{"compound": "Zn3Cd3MgSe7", "space_group": "R3m", "method": "PBEsol+D3(BJ)", "calculated smallest valence-to-conduction band gap at the same k-point [eV]": 0.886}
{"compound": "Ga3BiS2Te4", "space_group": "R3m", "method": "HSE06+D3(BJ)", "ΔE_f [eV atom⁻¹]": -0.3}
{"compound": "AlCsTe2", "space_group": "C2/c", "method": "DFT (PBEsol)", "m_e* [m0]": 0.76}
{"compound": "Al4CuNbTi2", "space_group": "Pmmm", "method": "r2SCAN meta-GGA", "theoretical density [g/cm³]": 4.851, "average nearest-neighbor distance [angstrom]": 2.724, "lattice parameter along the a axis [angstrom]": 3.787, "b [angstrom]": 4.035, "lattice constant c [angstrom]": 8.065, "mean Cu-site bond distance (CN = 12) [angstrom]": 2.758}
{"compound": "Ru3PtCu2Al6", "space_group": "I4mm", "method": "TM", "average DOS within approximately ±0.4 eV of the Fermi level [states/eV per atom]": 0.306}
{"compound": "BaY2ZnSe5", "space_group": "I4/mcm", "system": "on the lattice of BaLa2ZnSe5", "method": "DFT (PBEsol)", "frequency of the lowest Γ-point optical mode (negative values denote imaginary frequencies) [cm-1]": 38.73}
{"compound": "Sc2CF2", "space_group": "P-3m1", "method": "r2SCAN+SOC", "mean atomic volume [A^3/atom]": 13}
{"compound": "Zr4Ti2B3C", "space_group": "C2", "method": "r2SCAN meta-GGA", "mean atomic volume [A^3/atom]": 15}
{"compound": "Zn6HgCdSe8", "space_group": "P3m1", "method": "PET-MAD-S 1.6 (machine-learned potential)", "ΔE_f [eV atom⁻¹]": -0.8}
{"compound": "PbRaTeO6", "space_group": "P312", "method": "DFT (PBEsol)", "mean atomic volume [A^3/atom]": 17}
{"compound": "Nb5TaN6", "space_group": "P-6", "method": "DFT (PBEsol)", "polycrystalline longitudinal elastic wave velocity v_l [km/s]": 7.835, "S-wave velocity of the polycrystalline material [km/s]": 4.485, "θ_D from elastic constants [K]": 662.3}
{"compound": "FeInB2O6", "space_group": "R-3", "method": "r2SCAN meta-GGA", "remark": "not the ground state", "mean atomic volume [A^3/atom]": 10}
{"compound": "ZrAuIn", "space_group": "F-43m", "system": "-0.75% biaxial strain in the (111) plane", "method": "DFT-LDA", "mean atomic volume [A^3/atom]": 21}
{"compound": "YMg2Sr", "space_group": "P4/mmm", "method": "DFT (PBEsol)", "frequency of the lowest Γ-point optical mode (negative values denote imaginary frequencies) [cm-1]": 89.26, "phonon-limited in-plane resistivity ρ_ab at room temperature [μΩ cm]": 54.69, "phonon-limited electrical resistivity ρ_c at room temperature [μΩ cm]": 113.0, "dimensionless electron–phonon coupling λ_el-ph": 0.497, "mean free path l_e of conduction electrons at room temperature [nm]": 3.026}
{"compound": "ZnPt5", "space_group": "C2/m", "method": "BEEF-vdW", "average DOS within approximately ±0.2 eV of the Fermi level [states/eV per atom]": 1.119}
{"compound": "half-Heusler SnIrTa", "method": "DFT-LDA", "m_e* [m0]": 0.26}
{"compound": "Mg8SeSTe6", "space_group": "Pm", "system": "-2% uniaxial strain along [010]", "method": "r2SCAN+D3(BJ)", "mean atomic volume [A^3/atom]": 30}
{"compound": "Pd2Pt", "space_group": "Cmcm", "method": "r2SCAN meta-GGA", "average DOS within approximately ±0.2 eV of the Fermi level [states/eV per atom]": 1.837}
{"compound": "ZnCd3Ca2O6", "space_group": "C2", "method": "DFT (PBEsol)", "frequency of the lowest Γ-point optical mode (negative values denote imaginary frequencies) [cm-1]": 61.81}
{"compound": "ZnRu2V", "space_group": "Fm-3m", "system": "at 10 GPa", "method": "HSE06 hybrid DFT", "average DOS within approximately ±0.2 eV of the Fermi level [states/eV per atom]": 0.616, "mean Fermi velocity ⟨v_F⟩ [10⁵ m/s]": 4.529}
{"compound": "GaSnNaF6", "space_group": "P3", "system": "on the lattice of InSnGaF6", "method": "rVV10", "frequency of the lowest Γ-point optical mode (negative values denote imaginary frequencies) [cm-1]": 81.31}
{"compound": "Y6Ge3Se2S", "space_group": "C2/m", "system": "+1.5% biaxial strain in the (001) plane", "method": "SevenNet-l3i5 (machine-learned potential)", "frequency of the lowest Γ-point optical mode (negative values denote imaginary frequencies) [cm-1]": 72.64}
{"compound": "Zr2N2O", "space_group": "I4/mmm", "method": "WC", "remark": "without LO-TO splitting", "top zone-centre optical mode [cm-1]": 763}
{"compound": "BeO", "space_group": "Fm-3m", "method": "AFQMC", "incompressibility [GPa]": 263, "experimental value": "BeO (P63mc): bulk modulus = 240 GPa"}
{"compound": "HfZnN2", "space_group": "I4_1/amd", "method": "MS0", "mean atomic volume [A^3/atom]": 11}
{"compound": "GeCdSn2SbAs3", "space_group": "Cm", "method": "HSEsol", "calculated energy gap [eV]": 0.0}
{"compound": "Ti2ZrS2Se4", "space_group": "P3m1", "system": "on the lattice of ZrSn2S2Se4", "method": "HSE06+D3(BJ)", "calculated smallest valence-to-conduction band gap at the same k-point [eV]": 0.732}
{"compound": "NiAs-type AlAs", "method": "HSE06 hybrid DFT", "remark": "doubtful", "average DOS within approximately ±0.4 eV of the Fermi level [states/eV per atom]": 0.184}
{"compound": "WMgSrBaO6", "space_group": "F-43m", "system": "at 7.5 GPa", "method": "DFT (PBEsol)", "mean atomic volume [A^3/atom]": 12}
{"compound": "AlGa4N5", "space_group": "I-4m2", "method": "DFT (PBEsol)", "ΔE_f [eV atom⁻¹]": -0.8}
{"compound": "Sc4PAsSb2", "space_group": "P2/m", "method": "PET-OMat-S (machine-learned potential)", "mean atomic volume [A^3/atom]": 22}
{"compound": "Hg4TeSe3", "space_group": "P-43m", "method": "HSE06 hybrid DFT", "enthalpy of mixing ΔH_mix from the F-43m end members HgTe and HgSe [meV per atom]": 9.127}